CdSnSeTe, two-dimensional structure, in-plane strain: +1%, biaxial by WC (remark: doubtful) → E_vac − E_CBM 4.61 eV
CrOCl, two-dimensional structure by GGA-PBEsol → E_vac − E_CBM 4.91 eV
SnMgSSe, sheet, +2.25% biaxial strain in its plane by GGA-PBEsol (remark: doubtful) → E_vac − E_CBM 4.49 eV
Ge₂Bi₂S₅, two-dimensional structure, at the lattice parameters of Ge₂Bi₂Se₅ by GGA-PBEsol → E_vac − E_CBM 5.61 eV